DFT results

zinc-blende Si0.5Ge0.5, O(i)–B(Si), an ordered alloy, charge -1, C1 but nearly Cs symmetry, local vibrational mode: the highest of 6, mainly a stretch of Si-O
functional: PBEsol at r2SCAN's lattice
remark: the structure may be metastable in r2SCAN
harmonic wavenumber for a supercell of 64 lattice sites with single-k-point sampling: 974 cm^-1

amorphous Ga-Zn oxide (Ga:Zn = 5:1), Ga atom (bonded to 5 O at 1.84 to 2.34 Å), defect-free, quenched sample 8
functional: r²SCAN
remark: such values missed their lab check; a learned potential made the glass; the sign means little, as η is near 1
⁷¹Ga quadrupolar coupling constant C_Q: 10.9 MHz
electric field gradient asymmetry parameter: 0.91

rhombohedral lanthanum aluminate [R-3c, rhombohedral], H(i)–Hf(Al), charge 0, C1 symmetry, local vibrational mode: the 2nd highest of 3 found about its light atoms
functional: r²SCAN
deuterium isotopic shift Δν in the harmonic approximation (D substituted for the defect H): -414.4 cm^-1
ν(H)/ν(D) (harmonic, H → D at the defect): 1.400

cleavage of the Si–N bond of SiF2-NH in cyclic SiF2NH(SiH2NH)3, a cluster model for silicon nitride, by aqueous OH⁻, extra explicit waters: 3, etchant: 1 M, mechanism: associative
functional: r2SCAN-D4/SMD//B3LYP-D4
remark: this method missed its lab check; the change with temperature is unreliable; ωB97M-V's Si-N barriers are far below those from measured etch rates
log10 of the pseudo-first-order Eyring rate constant per bond in s⁻¹ at 80 °C and 1 mol/L etchant: 5.2

reaction Co(tmeda)Cl2* → Co(tmeda)Cl* + Cl* on Si-terminated CoSi2(111) precovered with 5.4 CH3 per nm², 1.49 nm² cell, tmeda: tetramethylethylenediamine
functional: rev-vdW-DF2
remark: this method missed its lab check on clean surfaces' barriers; the surface itself rearranges; the barrier may be too low, as DFT didn't follow the whole path
activation energy (E_a) relative to the adsorbed reactant state: 0.02 eV

SiO2 on 4H-SiC(1-100), Si atom (bonded to 2 O at 1.63 to 1.69 Å and 1 C at 2.15 Å; 2.6 Å from the defect's centre; 1.5 Å into the amorphous SiO2 from the interface) at interstitial C (charge 0; 0.9 Å into the 4H-SiC from the interface) in a stack
functional: HSE06 ΔSCF
remark: atoms' shifts narrowly missed their lab check; one small model of the interface; includes a wider rearrangement of the stack; atoms move off their sites; the frozen core made Si's shifts 12% too large in test molecules; includes this model's interface dipole
E_B(Si 2p) − ⟨E_B⟩(Si 2p inside defect-free 4H-SiC): -0.09 eV

amorphous InGaZnO4 of low density (4.75 g/cm³), Zn atom (bonded to 4 O; 2.12 Å from the defect) at an O vacancy (charge +2; the missing O was bonded to 2 Ga and 2 Zn; nearest metals Ga at 1.7 Å, Zn at 2.1 Å, Ga at 2.5 Å, Zn at 2.7 Å and Ga at 3.1 Å)
functional: HSE06 on r2SCAN geometries
remark: such values missed their lab check; a learned potential made the glass; includes a lasting rearrangement of the glass
⁶⁷Zn quadrupole coupling C_Q (eQV_zz/h): -10.3 MHz

Bi adatom on Pd(111)
functional: transition-state theory on PBEsol
remark: the same calculation in r2SCAN+rVV10 missed its lab check on barriers
rate constant k_hop(25 °C) per path, easiest direction: 1.5e+10 s⁻¹
rate constant k_hop(100 °C) per path, easiest direction: 3.7e+10 s⁻¹

tetragonal hafnium silicate [I41/amd, tetragonal], Sc(Hf) center, charge 0, spin 1/2, about C1 symmetry, nucleus: Hf with 8 O at 2.07 to 2.30 Å, 2.16 Å from the atom with the most spin
functional: PBEsol on HSE06 geometries
remark: a lower, rearranged state exists
∫(ρ↑ − ρ↓) dV over the atom's Voronoi cell: -0.007 electrons

substitutional Zn on the Ni sublattice at the Σ9 (221)/[1-10] STGB in CsCl-type NiAl, Γ = 1/0.74 atoms/nm²
functional: RPBE
remark: not checked against measurements; the cut leaves faces that lie above the crystal's plain ones
Rice-Wang change in work of separation per solute atom, solute left in its as-cleaved position (negative if embrittling): -0.83 eV

second intermediate in the aqueous cleavage of the Si-O bond of Si(CH3)2(OH)-OSi(OH)3 (a cluster model of a low-k organosilicate) by H2PO4⁻, 3 further explicit waters, etchant at 1 mol/L, associative path; at this point: adduct
functional: B3LYP-D4/C-PCM
d(Si–O) for the bond to the leaving group: 1.710 angstrom

MoP [P-6m2], free-standing 3.02 nm thick (0001) film, 19 atomic layers, both faces Mo-terminated, 300 K, current along [11-20], by projection on atomic spheres
functional: r²SCAN
proportion of conductance from surface states in the ballistic limit (weight within 5 Å of the surface exceeding 75%): 17 %

the transition state of the gas-phase ligand exchange WBr5 + TiCl4 → WBr4Cl + TiBrCl3, doublet path, step 1 of 2
functional: ωB97X-D3(BJ)
unsigned imaginary frequency ν_i: 34 cm^-1
Hirshfeld charge of the first reactant fragment: -0.02 e
excess of spin-up over spin-down electrons on the first reactant's atoms: 1.00

β-gallium oxide, Os(Ga) center, charge +1, spin 1, on the Ga site with 6 O at a mean 2.00 Å, about Cs symmetry, nucleus: Os with 6 O at 1.96 to 2.06 Å, part of the defect and with the most spin
functional: HSE06
remark: transition-metal guests' couplings missed their lab check; much of the isotropic part may be the PAW potential's error; the PAW potential made test molecules' isotropic parts too large; the orbital term is left out, and may be large; the isotropic part lacks core polarization; in a test radical the isotropic part was over 25% off the all-electron value
osmium-189 hyperfine tensor eigenvalue closest to zero: -253 MHz
principal value of A(¹⁸⁹Os) of intermediate magnitude: -385 MHz
strongest principal component of the osmium-189 hyperfine interaction: -390 MHz

amorphous In-Ga-Zn oxide (In:Ga:Zn = 10:1:1), O atom (bonded to 4 In; 2.46 Å from the defect) at an O vacancy (charge +2; the missing O was bonded to 3 In; nearest metals In at 1.8 Å, In at 2.4 Å, In at 2.5 Å, In at 3.2 Å and In at 3.3 Å)
functional: r²SCAN
remark: not checked against measurements; a learned potential made the glass; without the cell's charged background, about 0.2 eV higher per unit of positive charge; with the core hole its sign may differ
initial-state O 1s core-level binding energy shift relative to the O average in the defect-free film: 0.01 eV
initial-state oxygen 1s core-electron binding energy minus that of the same atom without the defect: 0.35 eV

protonolysis reaction RuH3F2(g) + H2(g) → RuH4F(g) + HF(g)
functional: ωB97X-D3(BJ)
reaction entropy change ΔS at 298 K and a pressure of 1 bar: 23.0 J/(mol K)
ZPE contribution to the enthalpy of reaction: 6.6 kJ mol⁻¹

gas-phase dissociation YH(OiPr)2⁺ (rearranged) → YH(OiPr) + OiPr⁺ (rearranged)
functional: ωB97M-V//ωB97X-D3(BJ)
remark: not checked against measurements
reaction energy for dissociation at 0 K: 3.43 eV

CaMgSi2O6 in non-crystalline form, reaction Si-O + NH3 → Si-NH2 + H-O of one molecule with one Si-O bond, for the bond with the lowest-energy transition state found
functional: r2SCAN+rVV10
remark: barely checked against measurements; a learned potential made the glass; probably about 0.2 eV too low, to judge by coupled cluster on molecules; the search is unsure in glasses with a metal; includes the molecule's move from another atom, where it may react more easily
E_a (from the molecule's lowest state next to the bond): 0.60 eV

Si(111), with one OH on each top Si atom, etch step (*Si)3Si(OH) + HF(g) + H2O(g) → (*Si)3SiF + H2O(g) + H2O(g) (HF replacing OH, with H2O as the proton's relay), 1.15 nm² cell
functional: HSE06-D3(BJ)//r2SCAN+rVV10
remark: its k-points omit Γ, so the gap may be too wide
calculated thin-slab energy gap before the reaction step, taking surface states into account: 1.74 eV
highest occupied level of the slab relative to the vacuum level before reaction: -4.91 eV
slab LUMO energy vs. vacuum before the reaction step: -3.17 eV
calculated post-step slab gap (thin slab, incl. surface states, free of gaseous products): 1.74 eV
highest occupied energy level of the slab relative to vacuum after the reaction step and removal of any gaseous product: -5.12 eV
lowest unoccupied orbital energy ε_LUMO of the slab relative to E_vac (post-step, any volatile product removed): -3.38 eV

fluorinated bixbyite In2O3(111), with 3.4 bridging F per nm², C atom (in C5H7O2; bonded to O and 2 C; one of 2 alike) of reacted acetylacetone (enol) (split into C5H7O2 (on In) and H (on O)), coverage 0.56 per nm²
functional: HSE06 ΔSCF on r2SCAN+rVV10 geometries
remark: not checked against measurements; other products may be lower
core-level C 1s binding-energy shift relative to C bonded to O and 2 C in gaseous Hacac, C-O 1.25 Å, C-C 1.43 to 1.50 Å: -0.54 eV

cubic ordered Ga0.75Al0.25P [P-43m, cubic], Pt(i) center, ordered structure, atoms exchanged with the bulk elements
functional: r2SCAN with HSE06 band edges
remark: a lower state may be missing; not checked against measurements
E_form (E_F at midgap): 1.86 eV
q minimizing the formation energy E_f(q) at E_F = E_g/2 above the VBM: 0.00 e

chlorine diffusion along the CSL heterointerface of Cu(111) and Al-terminated α-phase Al2O3(0001), 13:4 coincidence cell, rotation angle 13.9°, Al2O3 strained by -4.2% and -4.2%
functional: PBEsol
remark: the same calculation in r2SCAN missed its lab check; an idealized interface; the cell's two interfaces act on each other across the thin layer
energy barrier for migration along [-101] of the pair formed by Cl on a Cu site and a Cu vacancy: 1.68 eV
energy barrier for migration along [1-21] of the pair formed by Cl on a Cu site and a Cu vacancy: 1.68 eV

structurally amorphous VSi2, melt-quenched, spin-polarised run started ferromagnetic
functional: r2SCAN on PBEsol geometries
remark: not fully relaxed; this functional tends to overestimate metals' moments; a learned potential made the glass
g(E_F): 0.50 states/(eV atom)
energy above the P6222 crystal: 0.380 eV/atom

adsorbate-free W(110), one impact of a neutral 35 eV Ar atom, arriving at 90° to the surface plane, directed at a point 0.1 Å from the center of the broadest gap among the uppermost atoms, line of approach 1.57 and 1.73 Å from two top tungsten atoms, target at 0 K, depths beneath the host's outermost atom, negative toward the vacuum
functional: r2SCAN molecular dynamics
remark: one trajectory, not a mean
instantaneous projectile kinetic energy (t = 37.9 fs): 5.53 eV
instantaneous projectile kinetic energy (t = 78.5 fs): 4.37 eV
instantaneous projectile kinetic energy (t = 104.1 fs): 6.14 eV
instantaneous projectile kinetic energy (t = 127.6 fs): 6.43 eV
instantaneous projectile kinetic energy (t = 151 fs): 6.38 eV

formation of 2 NH2* from N2H4* on Ru(10-15) at a precoverage of 8.9 NH nm⁻², slab area 1.35 × 10⁻¹⁴ cm² per cell
functional: harmonic transition-state theory on RPBE//rev-vdW-DF2
remark: the layer rearranges into a higher form than its reference, and a lower one may exist; any barrier to entering the layer is left out
log₁₀ of the reaction probability per gas-surface collision at 300 °C, without blocking by the layer: -12.5

the reaction SiH2OC(CH3)(CHC(CH3)(O))* → SiHOC(CH3)(CHC(CH3)(O))* + H* on Rh(100)
functional: optB88-vdW//rev-vdW-DF2
remark: the same calculation in rev-vdW-DF2 missed its lab check
activation energy (E_a) relative to the adsorbed reactant state: 0.36 eV

gas-phase insertion MoHCp(CO)3 + SiF2 → Mo(SiHF2)Cp(CO)3
functional: transition-state theory with Eckart tunneling on r2SCAN-D4//ωB97X-D3(BJ)
remark: the same calculation in ωB97M-V missed its lab check on rates; part of the path wasn't followed, so the barrier may be higher; may be far slower at low pressure
log10 k at 100 °C (high-pressure limit, k in cm³ molecule⁻¹ s⁻¹): -24.9
log10 k at 200 °C (high-pressure limit, k in cm³ molecule⁻¹ s⁻¹): -22.8
log10 k at 300 °C (high-pressure limit, k in cm³ molecule⁻¹ s⁻¹): -21.3
log10 k at 400 °C (high-pressure limit, k in cm³ molecule⁻¹ s⁻¹): -20.3

fluorinated ZnO(10-10) in the wurtzite structure, 11.9×10¹⁴ F/cm², ligand transfer F* + Ga(NMe2)3 → NMe2* + GaF(NMe2)2, which hands NMe2 to a top Zn atom (originally bonded to 4 F and 1 O), periodic surface cell, 1.34 nm² in area
functional: r2SCAN+rVV10
remark: not checked against measurements; its electronic state is in doubt; the surface is metastable, as it has a lower form
ΔE of the deepest bound state found vs. the separated reactants: -2.62 eV
reaction energy from the most strongly bound state found to the separated products: 1.90 eV

cubic PtAl [P213, cubic], free-standing (100) nanofilm (thickness 0.73 nm), 6 atomic layers, Al/Pt termination on both surfaces, each cut 0.92 Å above the next Al/Pt layer, ordered N adlayer on the top surface at 4.2 atoms/nm², T = 300 K, transport along the higher-conductance in-plane <100> direction
functional: PBEsol + non-self-consistent spin-orbit coupling on rescaled r2SCAN geometries
remark: not checked against measurements
Sharvin conductance per unit width: 3.20 G₀/nm
ballistic conductance per unit cross-sectional area: 0.340 ×10¹⁵ S/m²
area-normalized ballistic conductance relative to bulk: 1.72
ratio of electrical conductivity to that of the bulk for a common constant relaxation time: 1.49
ballistic conductance relative to the clean film along the same crystal direction: 0.760

a-In–Ga–Zn–O with cation ratio In:Ga:Zn = 3:1:2, O atom (bonded to 1 Ga and 2 Zn; 2.82 Å from the defect) at an O vacancy with one H 2.8 Å away (charge -1; as H on metal; the missing O was bonded to 2 In, 1 Ga and 1 Zn; the metals nearest to the vacant site are In at 1.5 Å, In at 2.1 Å, Zn at 2.2 Å, Ga at 2.2 Å and Ga at 3.4 Å)
functional: r²SCAN
remark: such values missed their lab check; a learned potential made the glass; metals trap two of the electrons, and in HSE06 such forms are almost never as stable as charge +1
electric quadrupole coupling constant C_Q of the O-17 nucleus: 5.01 MHz
electric field gradient asymmetry parameter: 0.85

ordered Hf0.5Zr0.5O2 [Pc, monoclinic], Ta(Hf)–Mg(Hf), polar orthorhombic phase, Hf and Zr in alternate (001) planes, charge -2, spin 1/2, about C1 symmetry, nucleus: Mg with 6 O at 2.07 to 2.30 Å, part of the defect, 3.59 Å from the atom with the most spin
functional: HSE06
remark: the isotropic part lacks core polarization
isotropic hyperfine constant a(²⁵Mg): 0.01 MHz
anisotropic ²⁵Mg hyperfine coupling constant b (A∥ = a + 2b): -0.09 MHz

amorphous In-Zn oxide (In:Zn = 1:3), O atom (bonded to 4 Zn; 2.82 Å from the defect) at an O vacancy holding one H (charge -1; as H on metal; the missing O was bonded to 1 In and 3 Zn; nearest metals Zn at 1.9 Å, Zn at 2.0 Å, Zn at 2.1 Å, In at 2.2 Å and Zn at 3.1 Å)
functional: LAK on r2SCAN geometries
remark: such values missed their lab check; a learned potential made the glass; it may ionize in a larger cell; metals trap two of the electrons, and in HSE06 such forms are almost never as stable as charge +1
electric quadrupole coupling constant C_Q of the O-17 nucleus: 2.12 MHz